Simulation summary

BN [F4̄3m, no. 216], Mg_{B}, charge 0, spin 1/2, about C3v symmetry by r2SCAN on HSE06 geometries → total spin-up minus spin-down population of the B atoms -0.02 electrons, total spin-up minus spin-down population of the Mg atoms 0.02 electrons, total spin-up minus spin-down population of the N atoms 1.00 electrons